Simulation summary

formula, space group, system, functional, remark, result
reaction Rh(EtCp)(cod)* → Rh(cyclo[CCH2CH2CHCHCH2CH2CH])(EtCp)* + H* on Rh(211) precovered with 7.9 O per nm², -, "1.78 nm² cell, cod: 1,5-cyclooctadiene", harmonic transition-state theory on RPBE//rev-vdW-DF2, "the layer rearranges into a higher form than its reference, and a lower one may exist; may be too fast, as any rise to the separated fragments isn't counted; the reactant is unbound in this method, so this means little", decadic logarithm of the forward rate coefficient in s⁻¹ at 200 °C -9.0; decadic logarithm of the forward rate coefficient in s⁻¹ at 300 °C -5.3; decadic logarithm of the forward rate coefficient in s⁻¹ at 400 °C -2.7
Nb4N3, I4/mmm, "dissolved Na, rich limits set by the pure elements or spontaneous vacancies, ignoring other compounds", RPBE on r2SCAN geometries, the same calculation in r2SCAN missed its lab check, "equilibrium E_a for Nb-vacancy-assisted diffusion from the ground-state site, Nb-rich 4.75 eV; activation energy for Nb-vacancy-mediated diffusion at equilibrium under N-rich conditions, referenced to the most stable site 3.38 eV"
the reaction H2O* → OH* + H* on Ir(111) precovered with 7.8 Cl per nm², -, 1.03 nm² cell, harmonic transition-state theory on rev-vdW-DF2, "this method missed its lab check on clean surfaces' barriers; the layer rearranges into a higher form than its reference, and a lower one may exist; the search may have missed a lower arrangement of the layer", "decadic logarithm of the forward rate coefficient in s⁻¹ at 200 °C -1.6; decadic logarithm of the forward rate coefficient in s⁻¹ at 300 °C 1.0; decadic logarithm of the forward rate coefficient in s⁻¹ at 400 °C 2.8; log10 k_b (s⁻¹ per site, unit coverages) at 300 °C 9.9; log10 of the reactive sticking coefficient at 300 °C, neglecting site blocking by the layer -9.0"
BAs (F-43m) with Cd on 3.12% of the B sites (1.1×10²¹ cm⁻³), -, "periodic array of neutral dopants, at the undoped r2SCAN lattice, no spin-orbit coupling", DFT (r2SCAN), not checked against measurements, "E_V(doped) − E_V(undoped) with the host cores aligned 0.364 eV; unfolded spectral weight of the valence band maximum 70 %; Cd character of the VBM 8.3 %; change in CBM energy due to doping, with the host atom cores as reference 0.066 eV; CBM spectral weight 94 %; fraction of the conduction band edge state on cadmium 1.9 %"
clausthalite (PbSe), -, "B(i), best-case growth conditions for incorporation, μ_B = 0 eV with the elemental standard state as zero", r2SCAN+rVV10 with HSE06 band edges + a hydrogenic model with r2SCAN's band mass, a lower state may be missing; not checked against measurements, formation energy at the VBM for charge state 0 3.42 eV
the reaction AlH(CH3)2* → Al(CH3)2* + H* on Al/Rh-terminated RhAl(110) precovered with 11.9 F per nm², -, 1.01 nm² cell, rev-vdW-DF2, this method puts whole depositions too far uphill; the surface itself rearranges; an adsorbed state may be short-lived; it may split as it lands; the layer rearranges into a lower form than its reference; the layer has a lower arrangement that the search missed; may include a further rebuilding of the surface, "reaction energy relative to isolated adsorbed species, without coadsorbate interactions -0.42 eV"
amorphous SiOₓ with x = 1.75 (modelled as Si40O70), -, "reaction Si-Si + H2 → Si-H + H-Si of one molecule with one Si-Si bond, at one 2.37 Å bond picked for a low transition state and for a low product, with the attacked Si bonded to 3 O and 1 Si, and the leaving Si to 3 O and 1 Si at angles of 107°, 110° and 112° to the bond", r2SCAN on r2SCAN+rVV10 geometries, the same calculation in r2SCAN+rVV10 missed its lab check on reaction energies; the glass is a bond-switching model, E(product) − E(empty glass) − E(free molecule) -0.08 eV
amorphous HfO2 with 6.7 OH groups/nm², -, "N atom (bonded to 2 C and Zr; one of 2 alike) of intact adsorbed ZrCp(NMe2)3, surface coverage 0.84 nm⁻²", HSE06 ΔSCF on r2SCAN+rVV10 geometries, "not checked against measurements; one small patch, and a learned potential made the glass; a bond of the surface opens", "ΔE_B N 1s relative to ZrCp(NMe2)3 in the gas phase, N with 2 C and Zr neighbours, averaged over 3 atoms -0.81 eV"
fivefold site on the (100) surface of ScF3, -, "top Sc atom (originally bonded to 5 F) carrying 1 tfac (the surface has 1 F fewer; tfac = trifluoroacetylacetonate), 1.62 nm^2 surface supercell", r2SCAN+rVV10, includes a rearrangement of the surface, atomic charge of Sc from Bader analysis 2.27 e; summed ligand Bader charge -0.65 e; outward movement of the Sc atom 0.08 Å; shortest bond length between the Sc atom and the surface 2.00 Å; number of remaining Sc–surface bonds 5
Ru(0001) with one fcc-bound H atom per top-layer Ru atom, -, "C atom (bonded to 3 H and C; one of 4 alike) of intact adsorbed SiH2(NEt2)2, surface coverage 0.63 nm⁻²", r2SCAN ΔSCF on r2SCAN+rVV10 geometries, "its lab check passed, but had no case like this; at best metastable, as a reacted form is lower", "E_B(C 1s) (E_F = 0, calibrated to one experimental line) 284.64 eV"
amorphous Ga-Zn oxide (Ga:Zn = 2:1), -, "O atom (neighbours Ga at 1.86 Å (which has 4 O), Ga at 1.98 Å (5 O), Ga at 2.00 Å (4 O), Ga at 2.14 Å (4 O); 3.1 Å from the defect) at an O vacancy (charge +1; the missing O was bonded to 2 Ga and 1 Zn; nearest metals Ga at 1.7 Å, Zn at 2.3 Å, Ga at 3.1 Å, Ga at 3.3 Å and Ga at 3.4 Å)", DFT (r2SCAN), a learned potential made the glass; it may ionize in a larger cell; this form is never the stable one in HSE06, spin-up minus spin-down s-electron count in the atomic PAW sphere 0.007 electrons; l = 1 projected spin population in the atom's PAW augmentation sphere 0.040 electrons
non-crystalline In-Ga oxide of metal composition In:Ga = 1:1, -, "O atom (bonded to 2 In and 2 Ga; 3.84 Å from the defect) at interstitial H (charge -1; as H on metal; nearest metals Ga at 1.7 Å, Ga at 2.0 Å, In at 3.1 Å, In at 3.1 Å and In at 3.3 Å)", LAK on r2SCAN geometries, such values missed their lab check; a learned potential made the glass; usually not the lowest form at this charge, ¹⁷O NMR quadrupolar coupling parameter C_Q 2.73 MHz